[DFT (r2SCAN)] Ce₃Si₆N₁₁ (P4bm, no. 100): heat of formation = -1.50 eV atom⁻¹
[DFT (r2SCAN)] V2Cd2C (P-3m1): heat of formation = -0.31 eV atom⁻¹
[DFT (r2SCAN)] Ac₃MnSi₅ (Fdd2, no. 43): heat of formation = -0.59 eV atom⁻¹
[DFT (r2SCAN)] Pd38Zn6As (Amm2): heat of formation = -0.20 eV atom⁻¹
[DFT (r2SCAN)] Ba6Mg19Al4 (F-43m): heat of formation = -0.12 eV atom⁻¹
[DFT (r2SCAN)] WC-type MoP: heat of formation = -0.71 eV atom⁻¹
[DFT (r2SCAN)] Zr₄AgC₂ (P6₃/mmc, no. 194): heat of formation = -0.59 eV atom⁻¹
[DFT (r2SCAN)] Hf₃Zr₃Si₃P₂Se (Cmcm, no. 63): heat of formation = -1.15 eV atom⁻¹
[DFT (r2SCAN)] Ti₁₁Ta₉Ge₆C₁₆As₂ (R-3m, no. 166): heat of formation = -0.74 eV atom⁻¹
[DFT (r2SCAN)] Zr8Pb5C6 (P-6m2): heat of formation = -0.76 eV atom⁻¹
[r2SCAN+rVV10] CuBe₄BTe₆ (C222, no. 21): heat of formation = -0.25 eV atom⁻¹
[DFT (r2SCAN)] Fe₆Sn₂N (I4/mmm, no. 139): heat of formation = 0.08 eV atom⁻¹
[r2SCAN+rVV10] CoZn₃ (I4/mmm, no. 139): heat of formation = -0.03 eV atom⁻¹
[r2SCAN+rVV10] NaMg2GaTe4 (C2/m): heat of formation = -0.80 eV atom⁻¹
[r2SCANh] CdP₂Se₃ (P3, no. 143): heat of formation = -0.34 eV atom⁻¹
[DFT (r2SCAN)] Nb₆GeTe (Pm-3, no. 200): heat of formation = -0.32 eV atom⁻¹